CsBi2F7 (C2/c); r2SCAN meta-GGA; formation energy: -2.71 eV/atom
Ag3RhCl6 (R3); r2SCAN meta-GGA; formation energy: -0.71 eV/atom
NaTlCdF6 (I4mm); r2SCAN meta-GGA; formation energy: -2.38 eV/atom
BaGdPt2 (Pmmn); r2SCAN meta-GGA; formation energy: -1.03 eV/atom
CsAu2Ge2 (Cmcm); DFT (PBE); formation energy: -0.21 eV/atom
LaPtGe3 (I4mm); r2SCAN meta-GGA; formation energy: -0.80 eV/atom
Ac3Au2Si2 (Imm2); r2SCAN meta-GGA; formation energy: -0.79 eV/atom
SrCu2Se2 (Pnma); r2SCAN meta-GGA; formation energy: -1.01 eV/atom
Hf5CuSn3 (P6_3/mcm); r2SCAN meta-GGA; formation energy: -0.42 eV/atom
TlNbO4 (P2/c); r²SCAN+rVV10; formation energy: -2.09 eV/atom
Cu3MgScSe4 (P-43m); r2SCAN meta-GGA; formation energy: -0.86 eV/atom
Cs2Pt3Pb5 (P6/mmm); r2SCAN meta-GGA; formation energy: -0.23 eV/atom
LiOsP (P4/nmm); r²SCAN+rVV10; formation energy: -0.46 eV/atom
wulfenite (PbMoO4) (I41/a); r²SCAN+rVV10; formation energy: -2.00 eV/atom [measured: formation enthalpy = -249.9 kcal/mol (298 K)]
Sr2CoVO6 (Fm-3m); r²SCAN+U; formation energy: -2.52 eV/atom
LaThTc4 (P-3m1); DFT (PBE); formation energy: -0.01 eV/atom
Ga4Si (F-43m); r²SCAN+rVV10; formation energy: 0.59 eV/atom
tetragonal bismuthyl iodide; vdW-DF3-opt2; formation energy: -1.07 eV/atom
Mg3Al (Fm-3m); DFT (PBEsol); formation energy: 0.05 eV/atom
EuNiSb (P6_3/mmc); r2SCAN meta-GGA; formation energy: -0.78 eV/atom
WON (P21/c); r2SCAN meta-GGA; formation energy: -1.28 eV/atom
silver selenate (Ag2SeO4) (Fd-3m); r2SCAN meta-GGA; formation energy: -0.52 eV/atom [measured: Ag2SeO4 (Fddd): formation enthalpy = -94.7 kcal/mol (298 K)]
NaCl-type mercury oxide; DFT (PBE); formation energy: -0.12 eV/atom [measured: HgO (yellow, orthorhombic, Pnma): formation enthalpy = -90.83 kJ/mol, or -0.4707 eV/atom (298 K)]
NeAs4XeO6 (Cm); vdW-DF3-opt2; formation energy: -1.09 eV/atom
La3BiO4Se3 (Amm2); r2SCAN meta-GGA; formation energy: -2.56 eV/atom
RhPb2 (I4/mcm); DFT (PBE); formation energy: -0.06 eV/atom
samarium tantalate (SmTaO4) (C2/c); r2SCAN meta-GGA; formation energy: -3.53 eV/atom
Ce2N2Te (P-3m1); r²SCAN+rVV10; formation energy: -1.75 eV/atom
LaCoGe3 (I4mm); r2SCAN meta-GGA; formation energy: -0.57 eV/atom
Na7Dy3Cl16 (P-1); r²SCAN+rVV10; formation energy: -2.39 eV/atom
HfBH (Cmcm); r2SCAN meta-GGA; formation energy: -0.79 eV/atom
RhTeBr (P-3m1); vdW-DF-cx; formation energy: -0.41 eV/atom